DFT results

Compound & Case & Method & Remark & Result \\
\hline
low quartz (SiO$_2$) & Hf$_\text{Si}$–B$_\text{Si}$, q = -1 & r2SCAN & - & q$_{Bader}$(O) for one atom 3.2 Å from the defect center -1.46 e; q$_{Bader}$(Si) for one atom 3.2 Å from the defect center 3.22 e; q$_{Bader}$(Si) for one atom 3.5 Å from the defect center 3.22 e; q$_{Bader}$(Si) for one atom 3.7 Å from the defect center 3.22 e; q$_{Bader}$(Si) for one atom 3.8 Å from the defect center 3.22 e; q$_{Bader}$(Si) for one atom 4.1 Å from the defect center 3.22 e \\
amorphous Ga-Zn oxide (Ga:Zn = 1:1) & O atom (bonded to 1 Ga and 3 Zn; 2.88 Å from the defect) at an O vacancy (charge +2; the missing O was bonded to 1 Ga and 3 Zn; nearest metals Ga at 2.5 Å, Zn at 2.6 Å, Zn at 2.7 Å, Zn at 2.8 Å and Ga at 3.6 Å) & HSE06 on r2SCAN geometries & such values missed their lab check; a learned potential made the glass; includes a lasting rearrangement of the glass & C_Q(¹⁷O) -1.54 MHz \\